DFT results

| Crystal | Symmetry | System | Method | Result |
|---|---|---|---|---|
| diamond cubic Si | Fd-3m | interstitial C, charge 0, C2v symmetry | PBEsol at r2SCAN's lattice | length of the shortest C–Si bond at the defect center in a supercell of 64 lattice sites with single-k-point sampling 1.752 Å |
| beta-Si3N4 | P63/m | C on N's site next to a vacancy of N, charge 0, Cs symmetry | PBEsol at r2SCAN's lattice | minimum C-Si bond distance at the defect site 1.696 Å |